Calculated properties

dehydrated amorphous SiO2 surface exposing strained silicon atoms and bearing 1.4 free OH groups per square nanometer, surface Si atom (bonded to 4 O, and to N of the adsorbate; 1.0 Å below the adsorbate-free surface's top heavy atom) beside intact adsorbed HfCp(NMe2)3, adsorption density 0.69 nm⁻² by r²SCAN+rVV10 (remark: one small patch, and a learned potential made the glass; the surface is metastable, as it has a lower form; partly dissociated, with a bond stretched by over 18%) -> shortest bond length Si-O 1.67 Å, longest bond length Si-O 1.82 Å, bond length Si-N (to the adsorbate) 1.84 Å